According to DFT-r2SCAN, a substitutional gadolinium impurity at the silicon site (Gd_Si) in HfSiO4 (I41/amd) has a shortest Gd–O separation, defect charge +3 of 2.03 Å, an off-center displacement of Gd (charge state +3) of 1.54 Å, a shortest Gd–O separation, defect charge +2 of 2.05 Å, an off-center displacement of Gd (charge state +2) of 1.36 Å, a shortest Gd–O separation, defect charge +1 of 2.04 Å and an off-center displacement of Gd (charge state +1) of 0.69 Å.